First-principles data

Ca₂₃PbW₇PoO₄₈ in P1, #1; r2SCANh; density: 5.43 g/cm³; energy above competing phases: 16 meV/atom